| compound | symmetry | functional | remark | ΔHf [eV/atom] |
|---|---|---|---|---|
| Pt2PdTe3Se3 | #157 | DFT-LDA | doubtful: it includes the strain energy of another functional's geometry | -0.39 |
| Ti3Co2IrRh3Al3 | #44 | hybrid DFT (HSE06) | - | -0.95 |
| InGa4Bi | #191 | PBEsol+D3 | doubtful: it includes the strain energy of another functional's geometry | 0.06 |
| FrCsTeCl6 | F-43m | DFT (PBEsol) | - | -1.37 |
| CdHg3Te4 | I-42m | PET-MAD-S 1.6 (machine-learned potential) | - | -0.30 |
| InVO4 | #88 | BEEF-vdW | - | -2.02 |
| AsSeCl | #11 | MACE-MPA-0+D3(BJ) (machine-learned potential) | - | -0.46 |
| In2AlGa5P6Sb2 | #6 | DFT (PBEsol) | - | -0.22 |
| PtSTe | #11 | hybrid DFT (HSE06) | doubtful: it includes the strain energy of another functional's geometry | -0.40 |
| Sc3Pt2Ga3 | P-62m | MACE-MPA-0 (machine-learned potential) | - | -0.91 |
| pyroxene-type BiGaO3 | - | DFT (r2SCAN) | - | -1.71 |
| Cs2Rh2SeS3 | #8 | r2SCAN+SOC | doubtful: it includes the strain energy of another functional's geometry | -0.87 |
| PdPt2Zn2O8 | #5 | MACE-MPA-0 (machine-learned potential) | - | -0.88 |
| Sr2PdAg | P21/m | DFT (PBEsol) | - | -0.42 |
| RhCu2Al3 | #123 | DFT (r2SCAN) | - | -0.53 |
| Ca3Hf2SnN6 | #12 | MS0 | - | -1.23 |
| Ta3NbCr4B8 | #8 | DFT (r2SCAN) | - | -0.55 |
| Ca4H3F5 | #6 | SevenNet-l3i5+D3(BJ) (machine-learned potential) | - | -2.73 |
| Ni4MnFe3 | #139 | r2SCAN+rVV10 | doubtful: it relaxed to a cell whose proportions differ from the given one's by over 8% | -0.11 |
| PdPtSn2S8 | #2 | DFT-LDA | doubtful: it includes the strain energy of another functional's geometry | -0.50 |
| SrLa2Cu6 | #191 | AM05 | doubtful: it includes the strain energy of another functional's geometry | -0.03 |
| In2Ga2P3As | #156 | mBEEF | doubtful: it includes the strain energy of another functional's geometry | -0.32 |
| Sc3SiTe2 | #12 | PET-OMat-S (machine-learned potential) | - | -1.05 |
| VCr5 | #65 | DFT (PBEsol) | - | -0.05 |